With r²SCAN+rVV10, we obtain for Sb₃AsS₄Br₃Cl (P1, no. 1) a net moment of 0.00 μB/atom.
With r²SCAN+rVV10, we obtain for CdMnTe2 (P-4m2) a volume of 32.6 Å³/atom.
Calculations on Na₈SiO₆ (P6₃cm, no. 185) with r²SCAN yield a net moment of 0.00 μB/atom.
Calculations on MgAl₂SiN₄ (Pmn2₁, no. 31) with r²SCAN+rVV10 yield a net moment of 0.00 μB/atom.
With r²SCAN+U+rVV10, we obtain for cuprous sulfate (I4₁/a, no. 88) an energy of formation of -1.01 eV/atom. In experiments on Cu2SO4 (Fddd), the formation enthalpy is -179.6 kcal/mol, or -1.113 eV/atom (298 K).
Calculations on GdAg₇HgSn₃Te₄Se₈ (P1, no. 1) with r²SCAN yield a density of 6.08 g/cm³, an energy above competing phases of 69 meV/atom and a cohesive energy of 3.03 eV/atom.
With r²SCAN, we obtain for HfZr₃Sn₄O₁₂ (P1, no. 1) a density of 6.52 g/cm³, an energy above competing phases of 40 meV/atom and a cohesive energy of 6.30 eV/atom.
Calculations on Lu2CuAl3 (R-3m) with r²SCAN yield a theoretical band gap of 0.00 eV.
With r²SCAN+rVV10, we obtain for Bi₂S (P3̄m1, no. 164) a theoretical band gap of 0.00 eV.
Calculations on Zn5Te4Se (I-4) (start: r²SCAN) with GW (G0W0 from r²SCAN) yield a theoretical band gap of 2.42 eV.
With r²SCAN, we obtain for CuZn2AlTe4 (I-42m) a theoretical band gap of 1.64 eV.
Calculations on Cs₃Mg₃CH₃Br₈ (Ama2, no. 40) with derived from HSE06, and from the study of self-trapping (r²SCAN+rVV10, with the carrier's self-interaction removed), with any spin-orbit correction yield a theoretical band gap, with any spin-orbit shift, less the depth of the self-trapped hole's level of 2.32 eV.